Calculated properties

Q: What does DFT (r2SCAN) give for orthorhombic Sr₂NiAu (Amm2)?
A: The Ni 3d orbital occupancy per atom is 9.2, the occupied Ni 3d band center relative to the Fermi level is -1.04 eV, the Au 5d orbital occupancy per atom is 9.8 and the occupied Au 5d band center relative to the Fermi level is -4.86 eV.

Task: estimate the r²SCAN+rVV10 shifted to the HSE06 gap result for orthorhombic RbSmCdSe₃ (Cmcm) (remark: 4f levels left out).
Answer: direct absorption onset at α = 1 μm⁻¹ 3.02 eV, theoretical absorption onset relative to the band gap 0.09 eV, direct absorption onset at α = 10 μm⁻¹ 3.38 eV, direct absorption coefficient at 589 nm 0.00 per μm and theoretical maximum power conversion efficiency of a 0.5 μm thick solar cell from direct absorption 4.4 %

Q: What does r²SCAN+rVV10 give for Y8GaTe4Se3 (R-3m)?
A: The (ρλ)_max (worst transport axis) is 57.6 ×10⁻¹⁶ Ω m².

Task: estimate the DFT (r2SCAN) result for tetragonal V₅W₂Fe (I4/mmm).
Answer: principal component of the electric field gradient at the tungsten site 9.36 ×10²¹ V/m², tungsten electric field gradient (EFG) asymmetry parameter 0.00, principal component of the electric field gradient at the iron site 1.05 ×10²¹ V/m² and iron electric field gradient (EFG) asymmetry parameter 0.00

Task: estimate the DFT (r2SCAN) result for KNa9Tl3 (C2/m).
Answer: volume 33.8 Å³/atom

Q: What does DFT (r2SCAN) give for tetragonal TaNi₉Si₂ (P4/mmm)?
A: The principal component of the electric field gradient at the tantalum site is 5.66 ×10²¹ V/m², the tantalum electric field gradient (EFG) asymmetry parameter is 0.00, the magnitude of the Ta quadrupole coupling constant is 434 MHz, the maximum tantalum nuclear quadrupole resonance (NQR) frequency is 92.9 MHz, the principal component of the electric field gradient at the silicon site is 0.17 ×10²¹ V/m² and the silicon electric field gradient (EFG) asymmetry parameter is 0.00.

Task: estimate the r²SCAN+rVV10 result for tetragonal Sr₃PbTe₄ (P4/mmm).
Answer: ΔHf -1.64 eV atom⁻¹

Q: What does DFT (r2SCAN) give for hexagonal ZrRh₆Ge₃P (P6̄m2)?
A: The principal component of the electric field gradient at the zirconium site is -3.82 ×10²¹ V/m², the zirconium electric field gradient (EFG) asymmetry parameter is 0.00, the magnitude of the Zr quadrupole coupling constant is 16.2 MHz, the maximum zirconium nuclear quadrupole resonance (NQR) frequency is 4.87 MHz, the principal component of the electric field gradient at the germanium site is 9.29 ×10²¹ V/m² and the germanium electric field gradient (EFG) asymmetry parameter is 0.63.

Q: What does r²SCAN+U give for monoclinic CuMgSi₂O₆ (C2/c)?
A: The ΔHf is -2.63 eV atom⁻¹.

Q: What does DFT (r2SCAN) give for Ra2EuNbO6 (Fm-3m)?
A: The volume is 16.0 Å³/atom.

Q: What does DFT (r2SCAN) give for V2Pd8Ga (C2/m)?
A: The distance between the nearest vanadium and palladium atoms is 2.64 Å and the distance between the nearest palladium and gallium atoms is 2.65 Å.

Q: What does hybrid DFT (HSE06) give for orthorhombic Ru₂GeSb (Pmc2₁)?
A: The theoretical energy gap is 0.00 eV.

Task: estimate the DFT (r2SCAN) result for YPt2Ge (Cmcm).
Answer: total DOS at the Fermi energy calculated with SOC 0.32 per eV per atom

Task: estimate the r²SCAN+rVV10 result for hexagonal CaGa₂Sb₂ (P6₃/mmc).
Answer: principal component of the electric field gradient at the calcium site 0.50 ×10²¹ V/m², calcium electric field gradient (EFG) asymmetry parameter 0.00, magnitude of the Ca quadrupole coupling constant 0.491 MHz, maximum calcium nuclear quadrupole resonance (NQR) frequency 0.105 MHz, principal component of the electric field gradient at the gallium site -5.27 ×10²¹ V/m² and gallium electric field gradient (EFG) asymmetry parameter 0.00

Task: estimate the DFT (r2SCAN) result for orthorhombic Zr₂AsPS₂ (Imm2).
Answer: elastic stiffness constant C44 65.8 GPa, elastic stiffness constant C55 60.0 GPa and elastic stiffness constant C66 82.3 GPa

Q: What does DFT (r2SCAN) give for orthorhombic ScAg₂Zn₆ (Immm)?
A: The first-neighbor distance r(Zn–Zn) is 2.53 Å, the distance between the nearest silver and zinc atoms is 2.69 Å and the distance between the nearest scandium and zinc atoms is 2.85 Å.

Task: estimate the DFT (r2SCAN) result for Ba2AuZnGe2 (P-6m2).
Answer: CIELAB lightness 75, CIE 1976 a* coordinate -6, colour coordinate b* 23 and CIELAB chroma C* 23

Q: What does hybrid DFT (HSE06) give for rhombohedral ScIn₂VO₆ (R3)?
A: The largest magnitude of the magnetisation integrated over one V-centred atomic sphere is 1.56 Bohr magnetons.

Task: estimate the DFT (r2SCAN) result for tetragonal Pt₇ZnBi₂P₂ (I4/mmm).
Answer: interband ε2 at 0.5 eV 88, interband ε2 at 0.75 eV 52, interband ε2 at 1 eV 37, interband ε2 at 1.25 eV 34, interband ε2 at 1.5 eV 34 and interband ε2 at 2 eV 28

Q: What does DFT (r2SCAN) give for RbAcCuO3 (C2/m)?
A: The ΔHf is -2.14 eV atom⁻¹.

Task: estimate the DFT (r2SCAN) result for orthorhombic Fe₅Ni₆Zn (Immm).
Answer: mean Bader basin volume V_Bader of Fe 10.7 Å^3, mean Bader basin volume V_Bader of Ni 11.8 Å^3 and mean Bader basin volume V_Bader of Zn 11.0 Å^3

Task: estimate the DFT (r2SCAN) result for monoclinic Rb₃BiF₇ (Cm).
Answer: mean Bader basin volume V_Bader of Rb 26.7 Å^3, mean Bader basin volume V_Bader of Bi 14.2 Å^3 and mean Bader basin volume V_Bader of F 17.1 Å^3

Q: What does DFT (r2SCAN) give for hexagonal KMo₃Se₃ (P6₃/m)?
A: The reflectivity at 450 nm is 41 %, the reflectivity at 550 nm is 38 %, the reflectivity at 633 nm is 34 % and the reflectivity at 650 nm is 34 %.

Q: What does DFT (r2SCAN) give for tetragonal Ag₁₂ZnAl₃ (P4/mmm)?
A: The volume is 16.6 Å³/atom.